Simulation summary

YTiP [P4/nmm]; r²SCAN; interband imaginary permittivity ε″ at 0.5 eV: 21; interband imaginary permittivity ε″ at 0.75 eV: 29; interband imaginary permittivity ε″ at 1 eV: 23; interband imaginary permittivity ε″ at 1.25 eV: 21; interband imaginary permittivity ε″ at 1.5 eV: 19; interband imaginary permittivity ε″ at 2 eV: 13
TiRh₃Ge₂ [P6₃/mmc]; r²SCAN; interband imaginary permittivity ε″ at 3 eV: 22; interband imaginary permittivity ε″ at 5 eV: 8.3
La₃BC₃ [Cmcm]; r²SCAN; interband imaginary permittivity ε″ at 0.5 eV: 3.3; interband imaginary permittivity ε″ at 0.75 eV: 6.6; interband imaginary permittivity ε″ at 1 eV: 8.3; interband imaginary permittivity ε″ at 1.25 eV: 7.6; interband imaginary permittivity ε″ at 1.5 eV: 8.1; interband imaginary permittivity ε″ at 2 eV: 8.1
Sc₄CTe₂Se [P2/m]; r²SCAN; interband imaginary permittivity ε″ at 0.5 eV: 22; interband imaginary permittivity ε″ at 0.75 eV: 12; interband imaginary permittivity ε″ at 1 eV: 12; interband imaginary permittivity ε″ at 1.25 eV: 10; interband imaginary permittivity ε″ at 1.5 eV: 9.2; interband imaginary permittivity ε″ at 2 eV: 6.5
Sc₂PdGa₃ [Fmmm]; r²SCAN; interband imaginary permittivity ε″ at 3 eV: 15; interband imaginary permittivity ε″ at 5 eV: 11
WMoRh₄ [C2/m]; r²SCAN; interband imaginary permittivity ε″ at 3 eV: 32; interband imaginary permittivity ε″ at 5 eV: 8.8
Ag3Ga2 [Pnma]; r²SCAN; interband imaginary permittivity ε″ at 0.5 eV: 133; interband imaginary permittivity ε″ at 0.75 eV: 71; interband imaginary permittivity ε″ at 1 eV: 64; interband imaginary permittivity ε″ at 1.25 eV: 57; interband imaginary permittivity ε″ at 1.5 eV: 37; interband imaginary permittivity ε″ at 2 eV: 16
Sc₃NiPd₂Sn₃ [P-62m]; r²SCAN; interband imaginary permittivity ε″ at 3 eV: 19; interband imaginary permittivity ε″ at 5 eV: 8.8
La3Pd4In2 [C2/m]; r²SCAN; interband imaginary permittivity ε″ at 0.5 eV: 78; interband imaginary permittivity ε″ at 0.75 eV: 44; interband imaginary permittivity ε″ at 1 eV: 32; interband imaginary permittivity ε″ at 1.25 eV: 24; interband imaginary permittivity ε″ at 1.5 eV: 19; interband imaginary permittivity ε″ at 2 eV: 13
InTe₃ [Cmcm]; r2SCAN+rVV10; interband imaginary permittivity ε″ at 0.5 eV: 70; interband imaginary permittivity ε″ at 0.75 eV: 27; interband imaginary permittivity ε″ at 1 eV: 20; interband imaginary permittivity ε″ at 1.25 eV: 21; interband imaginary permittivity ε″ at 1.5 eV: 23; interband imaginary permittivity ε″ at 2 eV: 21
Sr₄Ag₃Ga [Pmm2]; r²SCAN; interband imaginary permittivity ε″ at 3 eV: 5.4; interband imaginary permittivity ε″ at 5 eV: 3.0
YAu₄Ge₂ [Cmmm]; r²SCAN; interband imaginary permittivity ε″ at 0.5 eV: 42; interband imaginary permittivity ε″ at 0.75 eV: 38; interband imaginary permittivity ε″ at 1 eV: 33; interband imaginary permittivity ε″ at 1.25 eV: 26; interband imaginary permittivity ε″ at 1.5 eV: 17; interband imaginary permittivity ε″ at 2 eV: 16
AgAu2Zn3 [Cmmm]; r²SCAN; interband imaginary permittivity ε″ at 0.5 eV: 96; interband imaginary permittivity ε″ at 0.75 eV: 29; interband imaginary permittivity ε″ at 1 eV: 13; interband imaginary permittivity ε″ at 1.25 eV: 7.0; interband imaginary permittivity ε″ at 1.5 eV: 5.2; interband imaginary permittivity ε″ at 2 eV: 8.8
Nb₆Mo₅Rh [Immm]; r²SCAN; interband imaginary permittivity ε″ at 3 eV: 22; interband imaginary permittivity ε″ at 5 eV: 19
Y₂ScRu₃ [Cmmm]; r²SCAN; interband imaginary permittivity ε″ at 0.5 eV: 35; interband imaginary permittivity ε″ at 0.75 eV: 13; interband imaginary permittivity ε″ at 1 eV: 6.3; interband imaginary permittivity ε″ at 1.25 eV: 7.3; interband imaginary permittivity ε″ at 1.5 eV: 8.0; interband imaginary permittivity ε″ at 2 eV: 11
Ag₂TeS₃ [C2/c]; r²SCAN; interband imaginary permittivity ε″ at 0.5 eV: 9.7; interband imaginary permittivity ε″ at 0.75 eV: 9.3; interband imaginary permittivity ε″ at 1 eV: 11; interband imaginary permittivity ε″ at 1.25 eV: 11; interband imaginary permittivity ε″ at 1.5 eV: 17; interband imaginary permittivity ε″ at 2 eV: 24
Ca₅Pd₄Pt [P4/mmm]; r²SCAN; interband imaginary permittivity ε″ at 3 eV: 5.3; interband imaginary permittivity ε″ at 5 eV: 3.4
Ti₆RhAs₂ [P-62m]; r²SCAN; interband imaginary permittivity ε″ at 0.5 eV: 62; interband imaginary permittivity ε″ at 0.75 eV: 44; interband imaginary permittivity ε″ at 1 eV: 34; interband imaginary permittivity ε″ at 1.25 eV: 40; interband imaginary permittivity ε″ at 1.5 eV: 35; interband imaginary permittivity ε″ at 2 eV: 24
MgV₄GaC₂ [P-6m2]; r²SCAN; interband imaginary permittivity ε″ at 3 eV: 15; interband imaginary permittivity ε″ at 5 eV: 12
Nb₅RuIr₄ [P4/mmm]; r²SCAN; interband imaginary permittivity ε″ at 0.5 eV: 75; interband imaginary permittivity ε″ at 0.75 eV: 34; interband imaginary permittivity ε″ at 1 eV: 17; interband imaginary permittivity ε″ at 1.25 eV: 9.9; interband imaginary permittivity ε″ at 1.5 eV: 9.8; interband imaginary permittivity ε″ at 2 eV: 26
Ca3Y3Sn4 [Amm2]; r²SCAN; interband imaginary permittivity ε″ at 3 eV: 12; interband imaginary permittivity ε″ at 5 eV: 7.6
Y₃Pd₂Sn₄ [C2/m]; r²SCAN; interband imaginary permittivity ε″ at 3 eV: 14; interband imaginary permittivity ε″ at 5 eV: 8.7
Mn₂MoGa [P4/mmm]; r²SCAN; interband imaginary permittivity ε″ at 0.5 eV: 40; interband imaginary permittivity ε″ at 0.75 eV: 26; interband imaginary permittivity ε″ at 1 eV: 28; interband imaginary permittivity ε″ at 1.25 eV: 25; interband imaginary permittivity ε″ at 1.5 eV: 20; interband imaginary permittivity ε″ at 2 eV: 18
Y₄PdIn₁₂ [Im-3m]; r²SCAN; interband imaginary permittivity ε″ at 3 eV: 12; interband imaginary permittivity ε″ at 5 eV: 6.9